DD-RSH-CAM gives an aluminum interstitial (Al_{i}) in ceria (CeO2) (remark: r2SCAN misplaces the host's 4f levels; a lower state may be missing; this method missed its lab check) a transition level above valence band (+3/+2) of 3.33 eV and a transition level below conduction band (+3/+2) of 1.81 eV.
r2SCAN+rVV10 predicts that the reaction TiCl4 → TiCl3* + Cl* at a full inhibitor layer of (dimethylamino)trimethylsilane (bound by SiMe3(NMe2) → SiC5H14N* + ½ H2; 1.9 per nm²), less one molecule per cell, on pristine Ru(0001) (1.57 nm² supercell) (remark: an unconfirmed saddle) has a Bader charge of the reacting Ti atom at the transition state of 1.69 e and a Bader charge of the reacting Cl atom at the transition state of -0.59 e.
r2SCAN on r2SCAN+rVV10 geometries predicts that a (210) slab in vacuum with 26 cation layers cleaved from bulk rock-salt MgO (space group Fm-3m) (bare surfaces) (remark: not checked against measurements) has a surface energy (mean of both faces) of 1.86 J/m2, an energy relative to the bulk rock salt (Fm-3m) phase of 175.5 meV per cation and a magnitude of the difference between its faces' vacuum levels of 0.00 eV.
r²SCAN gives an ordered substitutional alloy with Al occupying 1/6 of the Ga sites in GaN in P63mc, #186 (wurtzite-type, uncharged Ga5AlN6 cell in space group P31m, [0001] tensile loading with all other stresses relaxed to zero) a volume change (at 1% tensile strain) of 0.6 %, a volume change (at 2.5% tensile strain) of 1.6 %, a volume change (at 5% tensile strain) of 3.4 %, a volume change (at 7.5% tensile strain) of 5.2 %, a volume change (at 10% tensile strain) of 7.4 % and a volume change (at 12.5% tensile strain) of 9.6 %.
r2SCAN on HSE06 geometries gives a tin–vacancy defect pair (SnIn–VIn) in ZnGaInO4 in P2/m, #10 (Ga and Zn ordered in rows, charge -1, spin 1/2, on the In site with 6 O at a mean 2.19 Å and the In site with 6 O at a mean 2.19 Å, about C1 symmetry, nucleus: Sn with 6 O at 1.98 to 2.19 Å, part of the defect, 5.31 Å from the atom with the most spin) (remark: the isotropic part lacks core polarization) an isotropic ¹¹⁹Sn hyperfine coupling a of 2.72 MHz and an axial ¹¹⁹Sn hyperfine coupling b (A∥ = a + 2b) of -0.20 MHz.
r2SCAN+rVV10 predicts that an unsupported 8-cation-layer HfO2 (112) slab cleaved from the tetragonal P42/nmc phase (hkl relative to a 3.6 Å × 3.6 Å × 5.2 Å cell, unpassivated) (remark: not checked against measurements; it may have no barrier to the lower form; only metastable) has a mean bond length of O bound to 2 cations (at the face with the higher vacuum level) of 2.07 Å, a mean Bader charge of O bound to 2 cations (at the face with the higher vacuum level) of -1.31 e, a mean bond length of O bound to 3 cations (at the face with the higher vacuum level) of 2.15 Å and a mean Bader charge of O bound to 3 cations (at the face with the higher vacuum level) of -1.31 e.
PBEsol (partly with r2SCAN force constants) + T-matrix and Boltzmann transport gives Ta on Si's site in 4H-SiC in P63mc (4H polytype, quasi-cubic (k) Si site, charge +1, no free-carrier scattering, 1e20 defects/cm³, averaged over directions) (remark: the same calculation in r2SCAN missed its lab check on dopants that give free carriers; the defect's scattering is probably a little low; from a small supercell, whose images affect the defect strongly) a lattice thermal conductivity at 300 K (with only the defect's force-constant change) of 260 W/(m K).
r2SCAN+rVV10 gives tetragonal P42/nmc Hf0.5Zr0.5O2 co-doped with V on 12.5% of cation sites and N on 6.25% of anion sites (zero pressure, one Hf14Zr14V4O60N4 SQS) (remark: the tetragonal cell is distorted, and is tetragonal only on average) a volume per cation site of 33.29 Å³.
RPBE on r2SCAN geometries predicts that vacancy-mediated migration of molybdenum in AlTi2N in P63/mmc, #194 (replacing aluminum, with an aluminum-site vacancy as its partner) (remark: the same calculation in r2SCAN missed its lab check; diffusion in real samples may be far faster) has an activation energy of diffusion with equilibrium vacancies (against bulk Al) of 3.81 eV.
LAK ΔSCF on r2SCAN geometries predicts that an O atom (bonded to 2 Hf at 1.95 to 1.97 Å with an angle of 108°; 2.7 Å from the defect's centre; 4.3 Å into the monoclinic HfO2(010) from the electrode's outer plane) at interstitial O (2.1 Å into the monoclinic HfO2(010) from the electrode's outer plane) in a stack of monoclinic HfO2(010) sandwiched between TiN(001) electrodes (remark: atoms' shifts narrowly missed their lab check; one small model of the interface; the stack has a lower, rebuilt form; includes a wider rearrangement of the stack; atoms move off their sites; the shift's zero is unsure by a few tenths of an eV) has a core-level O 1s binding-energy shift (relative to the mean line 3 to 5.5 Å from the metal in the monoclinic HfO2(010) without the defect) of -1.16 eV.
r2SCAN+rVV10 predicts that adsorbed SiH4 on Si(111):OH with every surface Si site bearing one OH (associative (non-dissociative) adsorption at 0.87 nm⁻²) (remark: an idealized termination) has a shortest nonbonded distance from adsorbate Si to surface O of 3.10 Å and a largest change in Si-H bond length on adsorption of 0.003 Å.
r2SCAN+rVV10//rev-vdW-DF2 predicts that the reaction CH3CCHC(CH3)O* → CH3CCHCCH3* + O* on Al/Ir-terminated IrAl(110) (remark: not checked against measurements) has a reaction energy (each species adsorbed separately) of -0.55 eV.